{"formula": "rhombohedral PbCdTe₂", "sg": "R3̄m", "xc": "DFT (LDA)", "formation enthalpy [eV/atom]": -0.30}